Computed values

In-Ga-Zn oxide (amorphous, 5:1:6 metal atomic ratio), In atom (bonded to 6 O; to 5 O without the defect; 2.88 Å from the defect) at interstitial H (charge -1; as a hydroxyl; nearest metals Zn at 2.2 Å, Zn at 2.4 Å, In at 2.5 Å, Zn at 2.7 Å and In at 2.7 Å)
functional: LAK on r²SCAN geometries
remark: such values missed their lab check, which had only other elements; a learned potential made the glass; it may ionize in a larger cell; metals trap two of the electrons, and in HSE06 such forms are almost never as stable as charge +1; the sign means little, as η is near 1
indium-115 quadrupolar coupling C_Q: 217 MHz

amorphous indium zinc oxide with an atomic In:Zn ratio of 5:1, In atom (with a share of the trapped electrons; neighbours O at 2.13, 2.25, 2.26 and 2.40 Å; nearest metal In at 2.89 Å; 1.94 Å from the defect) at an O vacancy with one H 3.7 Å away (charge -1; as H on metal; the missing O was bonded to 3 In; the metals nearest to the vacant site are In at 1.9 Å, In at 2.0 Å, In at 2.4 Å, In at 2.7 Å and Zn at 4.0 Å)
functional: HSE06 on r²SCAN geometries
remark: such values missed their lab check, which had only other elements; a learned potential made the glass; the structure isn't a minimum in HSE06; it may ionize in a larger cell; metals trap two of the electrons, and in HSE06 such forms are almost never as stable as charge +1
indium-115 quadrupolar coupling C_Q: -239 MHz
η (EFG): 0.78

amorphous indium gallium oxide with an atomic In:Ga ratio of 2:1, In atom (bonded to 6 O; 3.92 Å from the defect) at an O vacancy (charge 0; the missing O was bonded to 2 In and 1 Ga; nearest metals Ga at 1.6 Å, In at 1.9 Å, In at 2.6 Å, Ga at 3.1 Å and In at 3.6 Å)
functional: DFT (r2SCAN)
remark: such values missed their lab check, which had only other elements; a learned potential made the glass
indium-115 quadrupolar coupling C_Q: -204 MHz
η (EFG): 0.39

amorphous indium zinc oxide with an atomic In:Zn ratio of 2:1, In atom (bonded to 5 O and 1 H; to 6 O without the defect; 2.02 Å from the defect) at an O vacancy holding one H (charge +1; as H on metal; the missing O was bonded to 3 In; nearest metals In at 2.0 Å, In at 2.3 Å, In at 3.4 Å, In at 3.6 Å and In at 3.8 Å)
functional: LAK on r²SCAN geometries
remark: such values missed their lab check, which had only other elements; a learned potential made the glass
indium-115 quadrupolar coupling C_Q: -126 MHz